HgBeTe2 in #122
functional: r2SCAN+rVV10
formation energy per atom: -0.3 eV atom⁻¹

BiAsSe3 in R3m
functional: r2SCAN+rVV10
formation energy per atom: -0.2 eV atom⁻¹

alpha-Sr2V2O7 in #2
functional: DFT (r2SCAN)
formation energy per atom: -3.0 eV atom⁻¹

KCr5S8 in #12
functional: DFT (r2SCAN)
formation energy per atom: -1.1 eV atom⁻¹